Simulation summary

formula  case  theory  remark  BE(Al 2p3/2) relative to E_vac of the surface prior to adsorption (single-line experimental calibration) [eV]
bare non-crystalline Al2O3  surface Al atom (bonded to 3 O, and to C of the adsorbate; 0.2 Å below the adsorbate-free surface's top heavy atom) beside reacted GaMe3 (split into C2H6Ga (on O) and CH3 (on Al)), adsorbed at a surface density of 0.90 × 10¹⁴ per cm²  PBEsol ΔSCF on r2SCAN+rVV10 geometries  its lab check passed, but had no case like this; one small patch, and a learned potential made the glass; its calibration, in a metal, may not carry over; other products may be lower  78.87